Calculated properties

Task: estimate the HSE06 result for orthorhombic Ge2V3O8 (Cmce, No. 64).
Answer: volume 11 Å³/atom